baddeleyite-type hafnium dioxide, defect pair of a substitutional sulfur impurity at the oxygen site and copper at an interstitial site (S_{O}–Cu_{i}), charge +1, on the O site with 3 Hf at 2.04 to 2.14 Å by r²SCAN → Bader charge of one Hf atom 2.3 Å from the defect center 2.53 e, Bader charge of one Hf atom 2.4 Å from the defect center 2.53 e, Bader charge of one O atom 2.4 Å from the defect center -1.29 e, Bader charge of one Hf atom 2.5 Å from the defect center 2.59 e, Bader charge of one O atom 2.6 Å from the defect center -1.30 e, ⟨q_Bader⟩ over 2 O atoms at 2.7 Å from the defect centre -1.35 e
Ag in Fm-3m, Hf migration by the vacancy mechanism, on Ag's site, paired with a vacancy of Ag by r²SCAN → Bader charge on Hf in the most stable configuration 1.66 e, magnetic moment of Hf in the lowest-energy state 0 μB, relaxation volume in the lowest-energy state -2.4 Å³, shortest Hf–Ag interatomic distance in the most stable configuration 2.90 Å
monoclinic-phase HfO2(010) capacitor with W(110) electrodes and 5.6 excess O atoms per nm², Hf atom (bonded to 6 O at 2.05 to 2.18 Å and 1 H at 2.21 Å; bonded to the added H; 2.8 Å into the monoclinic HfO2(010) from the electrode's outer plane) at H on O's site (1.8 Å into the monoclinic HfO2(010) from the electrode's outer plane) in a stack by r²SCAN (remark: one small model of the interface; includes a wider rearrangement of the stack) → ground-state Bader charge of Hf 2.61 e, number of screening electrons drawn onto the core-hole atom in states within roughly 1 eV of the Fermi energy 0.45
hafnium(IV) silicate in I4_1/amd, defect pair of a substitutional boron impurity at the silicon site and a substitutional fluorine impurity at the oxygen site (BSi–FO), charge 0, atom: Hf with 7 O at 2.09 to 2.30 Å and 1 F at 2.21 Å, 2.2 Å from the defect by r²SCAN → ground-state Bader charge of Hf 2.77 e, change in Hf Bader charge relative to the perfect crystal 0.03 e
ordered Hf0.5Zr0.5O2 in Pc, defect pair of a substitutional fluorine impurity at the oxygen site and a substitutional yttrium impurity at the hafnium site (FO–YHf), polar orthorhombic phase, Hf and Zr in alternate (001) planes, charge 0, on the O site with 2 Hf at 2.04 to 2.13 Å and 1 Zr at 2.17 Å, atom: Hf with 6 O at 2.03 to 2.22 Å and 1 F at 2.22 Å, 2.2 Å from the defect by r²SCAN → ground-state Bader charge of Hf 2.66 e, change in Hf Bader charge relative to the perfect crystal 0.00 e
(110) surface of tungsten with a 2×1 superstructure of oxygen in threefold hollows at half-monolayer coverage, Hf atom (in C6H18HfN3; bonded to 3 N, and to 2 O of the surface) of the adsorbed product of the step Hf(NMe2)4 → Hf(NMe2)3* + NMe2*, coverage 0.88 per nm² by r2SCAN on r2SCAN+rVV10 geometries (remark: the product may have lower forms) → ground-state Bader charge of Hf 2.38 e, Bader charge on core-ionised Hf, counting the hole's positive charge 2.28 e, adsorbate Bader electron gain in the core-hole state (overstates charge transfer) 0.82
added Hf atom in a-Ta50N32O18, relaxed from the largest voids, mean over sites by r²SCAN (remark: a learned potential made the glass) → electrons lost by Hf at the lowest-barrier hop's transition state (Bader analysis) 2.31 e, volume assigned to hafnium by Bader partitioning at the transition state of the lowest-activation-energy hop 12.0 Å³, magnetic moment of Hf at the saddle point of the jump with the lowest migration barrier 0 μB, distance from Hf to its nearest atom at the easiest hop's saddle 2.02 Å
amorphous Si2N2O with surface densities of 1.7 NH2, 3.4 OH and 3.4 NH per nm², Hf atom (bonded to 4 O, and to O of the surface) of intact adsorbed Hf(OMe)4, coverage 0.85 per nm² by r2SCAN on r2SCAN+rVV10 geometries (remark: one small patch, and a learned potential made the glass; the surface is metastable, as it has a lower form) → ground-state Bader charge of Hf 2.60 e, Bader charge on core-ionised Hf, counting the hole's positive charge 2.74 e, adsorbate Bader electron gain in the core-hole state (overstates charge transfer) 0.15
niobium diboride in P6/mmm, vacancy-assisted hafnium migration, on Nb's site, paired with a vacancy of Nb by r²SCAN → net Bader charge of the Hf atom in the transition state 1.64 e, local magnetic moment on Hf in the transition state 0 μB, saddle-point relaxation volume 3.7 Å³, shortest Hf-B interatomic distance at the saddle point 2.17 Å, shortest Hf-Nb interatomic distance at the saddle point 2.78 Å
hydroxylated wurtzite ZnO(10-10) slab with surface densities of 3.0 terminal OH, 3.0 bridging OH and 3.0 H2O per nm², Hf atom (in C9H24HfN3; bonded to 3 N, and to 2 O of the surface) of the adsorbed product of the step O-H* + Hf(NEtMe)4 → O-Hf(NEtMe)3* + HNEtMe, coverage 0.75 per nm² by r2SCAN on r2SCAN+rVV10 geometries (remark: the product may have lower forms) → ground-state Bader charge of Hf 2.44 e, Bader charge on core-ionised Hf, counting the hole's positive charge 2.46 e, adsorbate Bader electron gain in the core-hole state (overstates charge transfer) 0.23
added Hf atom in a-TiSi, relaxed from the largest voids, mean over sites by r²SCAN (remark: a learned potential made the glass) → electrons lost by Hf at the lowest-barrier hop's transition state (Bader analysis) 1.13 e, volume assigned to hafnium by Bader partitioning at the transition state of the lowest-activation-energy hop 16.0 Å³, magnetic moment of Hf at the saddle point of the jump with the lowest migration barrier 0 μB, distance from Hf to its nearest atom at the easiest hop's saddle 2.57 Å
rhombohedral LaAlO3 in R-3c, Hf on Al's site next to a vacancy of Al, charge -2, atom: Hf with 6 O at 1.96 to 2.03 Å, part of the defect by r²SCAN → ground-state Bader charge of Hf 2.49 e
Hf-for-Ta substitution in amorphous Ir45Ta55, mean over sites by r²SCAN (remark: a learned potential made the glass) → atoms-in-molecules (AIM) charge on Hf 1.29 e, volume of the Bader basin of Hf 12.9 Å³, Hf magnetic moment 0 μB, shortest interatomic distance from Hf 2.64 Å